Within mBEEF, TiNbN2 (P4/mmm) (+0.8% biaxial strain in the (001) plane) (remark: doubtful) is found to have a strain energy Es of 2.259 meV per atom.
Within PET-OMat-S (machine-learned potential), KAgPtF6 (P312) (-1% biaxial strain in the (0001) plane) is found to have a strain energy Es of 0.621 meV per atom and a mean in-plane stress (negative in compression) of -0.528 GPa.
strontium zirconium selenide (Pnma, orthorhombic) (+1% [001] uniaxial strain) was studied in DFT-PBEsol, where its strain energy Es equals 0.467 meV per atom and its σ (uniaxial, tension positive) equals 0.614 GPa.
TiZr3Se8 (Cmmm, orthorhombic) (-1.5% [010] uniaxial strain) was studied in SOGGA, where its strain energy Es equals 2.628 meV per atom and its σ (uniaxial, tension positive) equals -2.254 GPa.
In2ScYN4 (R3m, rhombohedral) (+3% biaxial strain parallel to (0001)) was studied in MACE-MPA-0 (machine-learned potential), where its strain energy Es equals 24.47 meV per atom and its mean in-plane stress (negative in compression) equals 9.487 GPa.
V2FeBaAgNaO8 (P3m1, trigonal) (+2% biaxial strain parallel to (0001)) was studied in DFT-HSE06, where its strain energy Es equals 5.542 meV per atom and its mean in-plane stress (negative in compression) equals 3.444 GPa.
Ca2Au2AsSb (P3m1) (+3% biaxial strain in the (0001) plane) was studied in MACE-MPA-0 (machine-learned potential), where its strain energy Es equals 15.98 meV per atom and its mean in-plane stress (negative in compression) equals 3.269 GPa.
Within DFT-PBEsol, stannite Cu2HgGeS4 (I-42m) (+1% uniaxial strain along [100]) is found to have a strain energy Es of 0.242 meV per atom and a σ (uniaxial, tension positive) of 0.491 GPa.